Calculated properties

1. substitutional Ag at the Cu site 1.0 Å below the Al-terminated θ-CuAl2(001) surface: rev-vdW-DF2 height of Ag above the clean surface's top atoms -0.61 Å, displacement of Ag from the lattice site 0.36 Å, distance from Ag to the nearest Al 2.59 Å, distance from Ag to the nearest Cu 2.75 Å, Bader charge of Ag -1.81 e, largest displacement of a host atom 0.25 Å
2. the reaction IrH(PF3)4(g) + 5/2 [AlI3]2(g) + 13 H2(g) → IrAl(s) + 4 AlF3(g) + 4 PH3(g) + 15 HI(g): rev-vdW-DF2 (remark: this method missed its lab check, putting depositions too far uphill) electronic reaction energy 6.96 eV, reaction free energy with each gas at 1 bar (200 °C) 0.63 eV, reaction free energy with each gas at 1 bar (300 °C) -0.57 eV, reaction free energy with each gas at 1 bar (400 °C) -1.72 eV
3. Cd-substituted ZnO in the zinc blende structure, with a Cd cation site fraction of 4.17%, fully relaxed Zn46Cd2O48 supercell, one special quasi-random structure: LDA (remark: not checked against measurements) energy relative to the wurtzite phase 13.3 meV per formula unit
4. gas-phase dipolar dissociation e⁻ + CoCl(CO)3 → CoCl(CO)2⁻ + CO⁺ + e⁻: PBE0-D3(BJ)//ωB97X-D3(BJ) (remark: not checked against measurements; a ground state's spin is unsure) thermochemical threshold energy at 0 K 13.19 eV
5. reaction SiH4* + Cl* → SiH3* + HCl* on the Ni/Si-terminated NiSi(111) surface: harmonic transition-state theory on rev-vdW-DF2 (remark: this method missed its lab check on barriers; DFT didn't follow the whole path) log10 of the forward rate constant in s⁻¹ (200 °C, per site at unit coverages) -1.8, log10 of the forward rate constant in s⁻¹ (300 °C, per site at unit coverages) 0.4, log10 of the forward rate constant in s⁻¹ (400 °C, per site at unit coverages) 2.0, log10 of the backward rate constant in s⁻¹ (300 °C, per site at unit coverages) 6.3
6. the gas-phase dissociative electron attachment e⁻ + BH3(AsH3) → BH2(AsH3) + H⁻: PBE0-D3(BJ)//ωB97X-D3(BJ) (remark: not checked against measurements) thermochemical threshold energy at 0 K 3.31 eV
7. a free-standing (110) film of 6 cation layers cut from tetragonal (P42/nmc) ZrO2, indexed on a 3.6 × 3.6 × 5.2 Å cell, 1×2 cell, bare, held to its symmetry: one-shot HSE06 on r²SCAN+rVV10 orbitals and geometries (remark: this method missed its lab check; keeps its phase only while its symmetry is held; the k-mesh can miss a band edge) ionisation energy (from the bulk band edge, mean of both faces) 9.12 eV
8. O + Mn system (two neutral atoms in free space), lowest-energy electronic solution found, classical scattering integral over the repulsive part of the pair potential, energy as ECM: scalar-relativistic ωB97M-V (remark: not checked against measurements) momentum-transfer cross section (at 100 eV) 1.95 Å², momentum-transfer cross section (at 300 eV) 1.16 Å², momentum-transfer cross section (at 1000 eV) 0.583 Å², momentum-transfer cross section (at 3000 eV) 0.247 Å²
9. SiH2I2 adsorbed on TiN(111), with a full layer of NH in the places of the next N, coverage 1.08 per nm², intact: r²SCAN+rVV10 (remark: an idealized termination; at best metastable, as a reacted form is lower in r2SCAN+rVV10) net Bader charge on the adsorbate 0.01 e, work function change on adsorption 0.13 eV
10. gas-phase RuH2F2 fragmenting into RuH2F and atomic fluorine: PBE0-D3(BJ)//ωB97X-D3(BJ) (remark: not checked against measurements; a species has a lower, rearranged form) bond dissociation energy at 0 K 4.81 eV
11. gaseous HfF3(NH2), name: amidotrifluorohafnium: ωB97M-V//ωB97X-D3(BJ) (remark: not checked against measurements) vertical ionization energy 10.62 eV, adiabatic ionization energy 9.97 eV, adiabatic electron affinity 0.04 eV, anion vertical detachment energy 1.63 eV
12. the aqueous cleavage of the Si-O bond of Si(OH)3-OSiF3 (a cluster model of SiO2) by HF, 3 further explicit waters, etchant at 1 mol/L, associative path: PBE0-D3(BJ)/SMD//B3LYP-D4 (remark: this method missed its lab check; the change with temperature is unreliable) log10 of the Eyring rate per bond in s⁻¹ (80 °C, 1 mol/L of etchant) 4.7
13. surface step C2H5(ads) → C2H4(ads) + H(ads) on CsCl-structured RuSi(110) with mixed Ru/Si termination: harmonic transition-state theory on rev-vdW-DF2 (remark: this method missed its lab check on barriers) log10 of the forward rate constant in s⁻¹ (200 °C) 5.8, log10 of the forward rate constant in s⁻¹ (300 °C) 7.0, log10 of the forward rate constant in s⁻¹ (400 °C) 7.8, log10 of the backward rate constant in s⁻¹ (300 °C, per site at unit coverages) 5.4
14. CH3N(CH2)NH2* dissociation to CH3N(CH)NH2* + H* at the (110) surface of tungsten: harmonic transition-state theory on optB88-vdW//rev-vdW-DF2 (remark: the same calculation in rev-vdW-DF2 missed its lab check on barriers) log10 of the forward rate constant in s⁻¹ (200 °C) 9.1, log10 of the forward rate constant in s⁻¹ (300 °C) 9.9, log10 of the forward rate constant in s⁻¹ (400 °C) 10.4, log10 of the backward rate constant in s⁻¹ (300 °C, per site at unit coverages) 3.0
15. otherwise hydrogen-terminated Si(001)-2×1 surface, reaction B(CH3)3(g) → B(CH3)2* + CH3* (dissociative adsorption) at the two atoms of one dimer (bare Si and bare Si), slab area 2.36 nm² per cell: HSE06-D3(BJ)//r²SCAN+rVV10 with a ωB97M-V cluster correction (remark: not checked against measurements) adsorption energy before reaction (negative if bound) -0.37 eV, reaction energy (from the separated reactants to the product) -2.27 eV
16. molybdenum (Mo) (Im-3m), unsupported 0.89-nm-thick nanosheet with (110) faces, made, [1-1-1] transport, 4 ML slab, 300 K: RPBE on rescaled r²SCAN geometries (remark: not checked against measurements) ballistic conductance per width (Fermi level shifted by -0.2 eV) 17.4 G₀/nm, ballistic conductance per width (Fermi level shifted by -0.1 eV) 18.1 G₀/nm, ballistic conductance per width (Fermi level shifted by +0.1 eV) 20.1 G₀/nm, ballistic conductance per width (Fermi level shifted by +0.2 eV) 21.0 G₀/nm